Simulation summary

[PBEsol] Ti3Mo2C2N3 (R3m), at 5 GPa: volume = 10 Å³/atom
[PBEsol] tetragonal SrWNiAs2 (I-4m2): density of states within about 0.2 eV of the Fermi level = 0.769 states/eV per atom
[LDA] hexagonal Re2GaC (P-6m2): density of states within about 0.2 eV of the Fermi level = 0.699 states/eV per atom, mean Fermi velocity = 4.202 10⁵ m/s
[rev-vdW-DF2] SeS2 (P-3m1): volume = 21 Å³/atom
[PBEsol] Sr2CdH6 (P-3m1): energy of formation = -0.3 eV/atom
[TPSS] rhombohedral Zr3TaC2N2 (R-3m) (remark: doubtful: it includes the strain energy of another functional's geometry): energy of formation = -1.4 eV/atom
[HSE06] orthorhombic Ag2ZnGeS2Se2 (Fmm2): volume = 23 Å³/atom
[MACE-MPA-0 (machine-learned potential)] Cs4RuO4 (C2/m): bulk modulus = 24 GPa